compound & space group & system & theory & remark & result \\
\hline
BaCa4Te5 & C2/m & electrons & HSE06 with spin–orbit coupling & - & S at carrier concentration 1e+18 cm⁻³ and T = 600 K -571 uV/K; S at carrier concentration 1e+19 cm⁻³ and T = 600 K -374 uV/K; S at carrier concentration 1e+20 cm⁻³ and T = 600 K -187 uV/K; S at carrier concentration 1e+21 cm⁻³ and T = 600 K -50 uV/K \\
BaAlNbO$_5$ & C2/c & p-type conduction & HSE06 with spin–orbit coupling & - & S at carrier concentration 1e+18 cm⁻³ and T = 600 K 782 uV/K; S at carrier concentration 1e+19 cm⁻³ and T = 600 K 584 uV/K; S at carrier concentration 1e+20 cm⁻³ and T = 600 K 386 uV/K; S at carrier concentration 1e+21 cm⁻³ and T = 600 K 192 uV/K \\
SrGa$_2$B$_2$O$_7$ & Cmcm & conduction-band electrons & HSE06 with spin–orbit coupling & - & S at carrier concentration 1e+18 cm⁻³ and T = 600 K -474 uV/K; S at carrier concentration 1e+19 cm⁻³ and T = 600 K -279 uV/K; S at carrier concentration 1e+20 cm⁻³ and T = 600 K -110 uV/K \\
alpha-magnesium bismuthide & P-3m1 & p-type conduction & r²SCAN with spin–orbit coupling & The undoped crystal's own electrons and holes change the coefficient by 10 μV/K or more up to 10²⁰ per cm³ at 300 K, up to 10²⁰ at 600 K and up to 10²⁰ at 900 K, and the second set's often at heavier doping and lower temperature too. Those values, of which some even have their sign reversed, hang on the overlap, and on giving electrons and holes the same relaxation time. r2SCAN can close a real gap. HSE06 gives these bands no gap & S at carrier concentration 1e+18 cm⁻³ and T = 600 K -76 uV/K; S at carrier concentration 1e+19 cm⁻³ and T = 600 K -74 uV/K; S at carrier concentration 1e+20 cm⁻³ and T = 600 K -37 uV/K; S at carrier concentration 1e+21 cm⁻³ and T = 600 K 47 uV/K \\
YMgGa & P-62m & conduction-band electrons & r²SCAN with spin–orbit coupling & The undoped crystal's own electrons and holes change the coefficient by 10 μV/K or more up to 10²¹ per cm³ at 300 K, up to 10²¹ at 600 K and up to 10²¹ at 900 K, and the second set's often at heavier doping and lower temperature too. Those values hang on the overlap, and on giving electrons and holes the same relaxation time. r2SCAN can close a real gap. HSE06 gives these bands no gap & S at carrier concentration 1e+18 cm⁻³ and T = 600 K -30 uV/K; S at carrier concentration 1e+19 cm⁻³ and T = 600 K -30 uV/K; S at carrier concentration 1e+20 cm⁻³ and T = 600 K -34 uV/K; S at carrier concentration 1e+21 cm⁻³ and T = 600 K -53 uV/K \\
La$_3$ScO$_6$ & R-3 & p-type conduction & r²SCAN with spin–orbit coupling & The holes are so heavy that they may hop rather than move in bands, which the calculation assumes & S at carrier concentration 1e+18 cm⁻³ and T = 600 K 824 uV/K; S at carrier concentration 1e+19 cm⁻³ and T = 600 K 626 uV/K; S at carrier concentration 1e+20 cm⁻³ and T = 600 K 427 uV/K; S at carrier concentration 1e+21 cm⁻³ and T = 600 K 230 uV/K \\
Sm3AlC & Pm-3m & holes & r²SCAN with spin–orbit coupling & The undoped crystal's own electrons and holes change the coefficient by 10 μV/K or more up to 10²⁰ per cm³ at 300 K, up to 10²¹ at 600 K and up to 10²¹ at 900 K, and the second set's often at heavier doping and lower temperature too. Those values hang on the overlap, and on giving electrons and holes the same relaxation time. r2SCAN can close a real gap & S at carrier concentration 1e+18 cm⁻³ and T = 600 K 16 uV/K; S at carrier concentration 1e+19 cm⁻³ and T = 600 K 17 uV/K; S at carrier concentration 1e+20 cm⁻³ and T = 600 K 27 uV/K; S at carrier concentration 1e+21 cm⁻³ and T = 600 K 82 uV/K \\
double perovskite Sr$_2$CaMoO$_6$ & - & p-type conduction & HSE06 with spin–orbit coupling & The holes are so heavy that they may hop rather than move in bands, which the calculation assumes & S at carrier concentration 1e+18 cm⁻³ and T = 600 K 867 uV/K; S at carrier concentration 1e+19 cm⁻³ and T = 600 K 669 uV/K; S at carrier concentration 1e+20 cm⁻³ and T = 600 K 470 uV/K; S at carrier concentration 1e+21 cm⁻³ and T = 600 K 272 uV/K \\